Simulation summary

We ran harmonic transition-state theory on rev-vdW-DF2 on SiH$_{3}$OC(CH$_{3}$)(CHC(CH$_{3}$)(O))(ads) → SiH$_{2}$OC(CH$_{3}$)(CHC(CH$_{3}$)(O))(ads) + H(ads) on Ir(111) (remark: this method missed its lab check on barriers; a pose with a barely broken bond is lower; the barrier may be far too high, as the path may not begin at the reactant's lowest pose; it probably has a faster way to split; no saddle was found on the path; further bonds break past the saddle) and found that its log10 of the reverse rate coefficient in s⁻¹ per surface site at 300 °C, for unit coverages of the reacting species is -6.8.
We ran harmonic transition-state theory on r2SCAN+rVV10//rev-vdW-DF2 on the dissociation step SiH(a) → H(a) + Si(a) on a C54-type TiSi$_{2}$(111) slab terminated by Si (remark: the same calculation in rev-vdW-DF2 missed its lab check on barriers; the surface itself rearranges) and found that its log10 of the reverse rate coefficient in s⁻¹ per surface site at 300 °C, for unit coverages of the reacting species is 9.0.
When the H$_{2}$O + F → HF + OH reaction with all species adsorbed on Cu(111) is calculated with harmonic transition-state theory on RPBE//rev-vdW-DF2, the log10 of the reverse rate coefficient in s⁻¹ per surface site at 300 °C, for unit coverages of the reacting species is 12.3.
When the reaction Al(CH3CH(CH2)CH3)(acac)* → Al(CH3CH(CH2)CH3)* + acac* on Al-terminated θ-CuAl2(001) (acac: acetylacetonate) is calculated with harmonic transition-state theory on RPBE//rev-vdW-DF2 (remark: the surface itself rearranges; DFT didn't follow the whole path), the log10 of the reverse rate coefficient in s⁻¹ per surface site at 300 °C, for unit coverages of the reacting species is 7.4.